Simulation summary

Y₃GaS₆(110) surface (Cmc2₁, #36), top layer S, then Y
functional: r²SCAN
direction-averaged surface stress (tensile positive): 0.5 N/m

PdSeO3 (No. 11), substitutional erbium impurity at the palladium site
functional: r2SCAN+rVV10 with HSE06 band edges
remark: further charges may be stable
emission linewidth at room temperature for hole capture by the 0 charge state: 0.51 eV

YCo₅(101̄1) surface (P6/mmm, #191), top layer a half layer of Co, then Co and YCo₂
functional: r²SCAN
site-projected magnetic moment of the outermost Co atoms: 2.04 Bohr magnetons

tetragonal WO₃(001) surface (P4/ncc, #130), top layer a half layer of O, then W, 4 O, W and 2 O
functional: r²SCAN
depth of empty surface states below the conduction band minimum: 0.21 eV
direction-averaged surface stress (tensile positive): 1.0 N/m